DFT results

RPBE//rev-vdW-DF2 run on reaction Ti(Cp)* → Ti(cyclo[CCHCHCHCH])* + H* on Al-terminated γ-TiAl(110) (remark: this method puts whole depositions too far uphill) finished: ΔrE for separately adsorbed species = 0.52 eV
PBE0-D3(BJ)//ωB97X-D3(BJ) run on gas-phase dissociative ionization e⁻ + TeH(NHMe) → Te(NHMe)⁺ + H + 2 e⁻ (remark: not checked against measurements; a ground state's spin is unsure) finished: 0 K thermochemical threshold energy = 10.23 eV
optB88-vdW//rev-vdW-DF2 run on N adatom on Ir(111) (remark: the same calculation in rev-vdW-DF2 missed its lab check) finished: formation energy relative to NH3(g) and H2(g) = 0.51 eV
rev-vdW-DF2 run on otherwise H-covered Ge(110), band of the S-H stretch of SH bonded to Ge (one mode per cell) at the reacting site after the step H2S(g) → SH* + H* (at two bonded surface atoms (bare Ge and bare Ge)), 1.4 nm² cell (remark: the product may have lower forms) finished: average bond length for the stretching mode = 1.358 Å
HSE06 run on orthorhombic Si2N2O (Cmc21), oxygen–silicon divacancy (VO–VSi), charge 0, spin 1, about C1 symmetry, nucleus: O with 2 Si at 1.61 to 1.64 Å, 5.21 Å from the atom with the most spin (remark: the ground state is unsure) finished: smallest-magnitude principal value of the ¹⁷O hyperfine tensor = -0.97 MHz, ¹⁷O principal hyperfine coupling constant (middle by magnitude) = -1.08 MHz, principal component of A(¹⁷O) with the largest absolute value = -4.46 MHz, A_iso^core(¹⁷O) = 0.74 MHz
RPBE + transition-state theory with a kT/h prefactor run on an O vacancy near the interface of SiO2 on the polar faces of Al0.25Ga0.75N, 1.0 Å into the amorphous SiO2 from interface 1, the metal face, (0001), of Al0.25Ga0.75N against SiO2, total charge 0, reaction: the O vacancy + H2 → 2 H on its cations (remark: one path at one site in one model; not checked against measurements) finished: log10(k_reverse [s⁻¹]) at 125 °C, incl. ZPE = -1.9, log10(k_reverse [s⁻¹]) at 400 °C, incl. ZPE = 4.4
scalar-relativistic r2SCAN run on pair of neutral K and As atoms in vacuum, lowest-energy state found, with respect to the isolated atoms (remark: not checked against measurements) finished: pair potential V(r) at r = 0.2 Å = 11522.6 eV, pair potential V(r) at r = 0.25 Å = 7035.4 eV, pair potential V(r) at r = 0.3 Å = 4558.5 eV, pair potential V(r) at r = 0.35 Å = 3122.9 eV, pair potential V(r) at r = 0.4 Å = 2242.5 eV, pair potential V(r) at r = 0.45 Å = 1642.5 eV
transition-state theory on CCSD(T)//PBE0-D3(BJ) with Lindemann falloff run on the gas-phase reaction SiI3OC(CH3)(CHC(CH3)(O)) → CH3CCC(CH3)O + SiI3OH (remark: the same calculation in ωB97M-V missed its lab check on main-group rates) finished: lg(k/s⁻¹) at 300 °C in 100 Pa of N2 = -13.2
PBEsol on HSE06 geometries run on w-AlN, substitutional arsenic impurity at the nitrogen site (AsN), +1 charge state, S = 1/2, near-C3v symmetry finished: integrated spin density summed over all Al sites = 0.15 electrons, integrated spin density summed over all As sites = 0.43 electrons, integrated spin density summed over all N sites = 0.42 electrons
LAK on r2SCAN+rVV10 geometries run on 2H-MoSe2 (P63/mmc) with N on 2.08% of the Se sites (6.7×10²⁰ cm⁻³), bulk layered crystal, periodic array of neutral dopants, at the undoped r2SCAN+rVV10 lattice, no spin-orbit coupling (remark: not checked against measurements; its carriers are neither clearly free nor bound) finished: energy of the conduction valley at 0.25 of the way from K to H relative to the band edge (undoped host) = 0.172 eV, change on doping in the energy of the conduction valley at 0.25 of the way from K to H relative to the band edge = -0.103 eV, depth of the valence valley at K below the valence band edge (undoped host) = 0.313 eV
harmonic transition-state theory on optB88-vdW//rev-vdW-DF2 run on SiHI3(ads) → SiHI2(ads) + I(ads) on the Cu(111) surface (remark: the same calculation in rev-vdW-DF2 missed its lab check on barriers; it probably has a faster way to split; a reactant or product has no intact minimum) finished: log10(k1/s⁻¹), forward step, T = 200 °C = 12.6, log10(k1/s⁻¹), forward step, T = 300 °C = 12.7, log10(k1/s⁻¹), forward step, T = 400 °C = 12.7, log10 of the reactive uptake coefficient per gas-surface collision at T = 300 °C = 0.0
r2SCAN run on hexagonal TaSi2 (P6222), F substituting for Si in an off-center position finished: relaxation volume in a 243-site supercell = 2.8 Å³, minimum interatomic distance between the defect atom and Si = 1.80 Å, off-centre displacement of the F defect atom from its site = 0.98 Å, Bader net charge of the fluorine atom forming the defect = -0.92 e